Computed values

the reaction Ir(CH2CHCH2)3(g) + 18 H2O(g) → Ir(s) + 9 CO2(g) + 51/2 H2(g) | RPBE//rev-vdW-DF2 (remark: this method missed its lab check, putting depositions too far uphill) | reaction energy without zero-point or thermal corrections: 6.42 eV | reaction Gibbs energy at 200 °C with all gaseous species at partial pressures of 1 bar: -5.95 eV | reaction Gibbs energy at 300 °C with all gaseous species at partial pressures of 1 bar: -7.60 eV | reaction Gibbs energy at 400 °C with all gaseous species at partial pressures of 1 bar: -9.31 eV
a-In–Ga–Zn–O with cation ratio In:Ga:Zn = 1:1:2, In atom (bonded to 4 O and 1 H; to 5 O without the defect; 1.90 Å from the defect) at an O vacancy holding one H (charge +1; as H on metal; the missing O was bonded to 1 In and 3 Zn; nearest metals Zn at 1.8 Å, In at 2.1 Å, Zn at 2.3 Å, Zn at 2.5 Å and Zn at 3.6 Å) | HSE06 on r²SCAN geometries (remark: such values missed their lab check, which had only other elements; a learned potential made the glass) | ¹¹⁵In quadrupole coupling C_Q (eQV_zz/h): 182 MHz
gaseous ZnEt(NCMe), name: (acetonitrile)(ethyl)zinc | ωB97M-V//ωB97X-D3(BJ) (remark: not checked against measurements) | EA_ad (anion is a loosely bound fragment complex): 1.11 eV
gaseous TeCl, name: tellurium monochloride | PBE0-D3(BJ)//ωB97X-D3(BJ) (remark: this method's mean absolute error is over its lab check's limit) | EA_ad: 2.26 eV
amorphous Si3N4 with NH2 and NH surface densities of 4.3 and 4.3 nm⁻², etch step (*N)3Si(NH2) + HF(g) + H2O(g) → (*N)3SiF + H2O(g) + NH3(g) (HF replacing NH2, with H2O as the proton's relay), initial coordination shell of the reacting Si: 4 N at 1.73, 1.73, 1.79 and 1.79 Å, scissile bond 1.73 Å, supercell area 1.16 nm² | r²SCAN+rVV10 (remark: one patch of a glass that a learned potential made; one site of one small amorphous model; the surface is metastable, as it has a lower form) | zero-point correction ΔE_ZPE to the adsorption energy of the co-adsorbed reactant pair: 0.19 eV
Si0.5Ge0.5(100)-(2×1), with one H on each dimer atom, after adsorbing 0.8 HF per nm², 1.23 nm² cell | r²SCAN+rVV10 (remark: a rebuilt layer, which a real surface needn't reach; one random arrangement of the alloy) | mean QTAIM (Bader) atomic charge in the starting surface, surface Si subsequently bonded to 1 added F: 0.76 e | mean net atomic charge (Bader) after modification, surface Si with 1 added F neighbors: 1.49 e | average initial length of the Si–Si back bonds left unbroken by the modification, for surface Si atoms that bond to 1 added F: 2.356 Å | average length of the unbroken Si–Si back bonds after surface modification, for surface Si atoms with 1 added F attached: 2.351 Å
silicon-rich hydrogenated amorphous silicon nitride (SiN:H) with 13% H (modelled as Si52N56H16), reaction Si-N + H2O → Si-OH + H-N of one molecule with one Si-N bond, at one 1.75 Å bond picked as typical, with the attacked Si bonded to 1 H and 3 N, and the leaving N to 3 Si at angles of 108° and 125° to the bond, before the molecule comes | r²SCAN+rVV10 (remark: the glass is a bond-switching model) | QTAIM charge of the attacked Si center: 3.00 e | atoms-in-molecules (AIM) net charge of the leaving nitrogen: -2.33 e
the Σ11 (113)[1-10] symmetric tilt grain boundary in diamond-cubic Ge | r²SCAN | nearest-neighbour Ge–Ge distance: 2.42 Å